formula; case; functional; remark; result
(0001) surface of α-quartz SiO2 bearing 9.7 geminal silanols per nm²; "band of the symmetric Si-C stretch of CH3 bonded to Si (mixed with the symmetric Si-O stretch of O bonded to two Si; one mode per cell) at the reacting site after the step O-H* + SiMe3(NMe2) → O-SiMe3* + HNMe2, 1.4 nm² cell"; DFT-PBEsol; "such values missed their lab check in r2SCAN+rVV10; the product may have lower forms; less sure, as it couples to atoms that were held"; harmonic wavenumber 588 cm⁻¹
solid C6H17BClN (SMILES CC[N+]([BH2-]Cl)(CC)CC); molecular crystal, space group P21, 2 formula units per primitive cell; r2SCAN-D4//rev-vdW-DF2; "the same calculation in rev-vdW-DF2 missed its lab check on differences between like compounds; melting and decomposition are ignored"; "log10(p_vap/Pa) at 25 °C 0.4; log10(p_vap/Pa) at 50 °C 1.6; log10(p_vap/Pa) at 100 °C 3.5; log10(p_vap/Pa) at 150 °C 4.9; equilibrium sublimation temperature at p = 1 Torr 335 K"